BLYP predicts that the (110) face of TaAu2Cu in P4/mmm (4.1 Å thick film) (remark: doubtful: it includes the strain energy of another functional's geometry) has a γ_surf of 1.15 J/m^2. LDA gives Cd substituting for Sn (6-fold site) in Sn3O4 in P21/c (1 in 12) (remark: doubtful: it includes the strain energy of another functional's geometry) a substitutional energy of 3.88 eV. r²SCAN predicts that a neutral vacancy on the Al sublattice (VAl) (11-fold site) in Mn2Al5 in R-3m (28-atom supercell) has a D(E) averaged from about 0.4 eV below to about 0.4 eV above EF of 0.639 states/eV per atom. LDA predicts that a (110)-oriented slab of Pt3Ag7 (~9 Å thick ({111} of the parent cubic lattice), outermost Ag replaced by Cu) has a work function of 5.18 eV. HSE06 gives the (110) face of NaCl-type InAs (12.0 Å thick film) a D(E) averaged from about 0.2 eV below to about 0.2 eV above EF of 0.377 states/eV per atom. r²SCAN predicts that NaZr3O6 in Cm has a formation energy per atom of -3.31 eV/atom. PBEsol predicts that a Na substitutional on Ge (NaGe) (site 1 of 3) in triclinic CaGe2O5 (1 in every 8 substituted) has a substitutional energy of 6.91 eV. PBEsol gives the (110) face of CuInSn in F-43m (13.4 Å thick film) a D(E) averaged from about 0.2 eV below to about 0.2 eV above EF of 0.335 states/eV per atom. r²SCAN gives the (110) face of Mg2PdBi in P4/mmm (4.6 Å thick film) a nearest-neighbor distance averaged over all atoms of 2.728 Å, a slab thickness between the outermost nuclei of 2.799 Å and a minimum distance between any two atoms of 2.577 Å. HSE06 gives CoPt4Ni4 in I4/mmm a D(E) averaged from about 0.2 eV below to about 0.2 eV above EF of 0.397 states/eV per atom, a spin polarisation near the Fermi level of -31.77 % and a max. atomic spin moment ms of 2.347 Bohr magnetons. optPBE-vdW gives Pt substituting for Au in BaAu4Bi in F-43m (1 in 16) a D(E) averaged from about 0.4 eV below to about 0.4 eV above EF of 0.373 states/eV per atom. r2SCAN+D3(BJ) predicts that Sn2S3Se in Cm has a computed lowest direct bandgap of 1.582 eV. HSE06 predicts that a neutral vacancy on the O sublattice (VO) (next to 2 Cd, 2 Mg and 2 Zn) in ordered Mg0.75Cd0.125Zn0.125O in Cmmm (32-atom supercell) has a computed widest gap in the density of states around EF of 2.375 eV and a computed energy gap between occupied and unoccupied states of 2.375 eV. HISS gives the (100) face of ordered Mg0.4Cd0.6Se0.4Te0.6 in Imm2 (8.9 Å thick film) (remark: doubtful: the cells may differ in a second way, such as a distortion that only some of them made, so their differences needn't come from the stated change) a computed lowest direct bandgap of 2.661 eV. LDA gives a neutral Si vacancy (site 2 of 3) in Sn3Ge2Si3 in P3m1 (32-atom cell, from the pure elements) a formation energy of 1.30 eV. HSE06+D3 predicts that a 2D sheet of ordered In0.5Ga0.5Se in Pmma (1-layer-thick film) has a computed bandgap of 2.45 eV.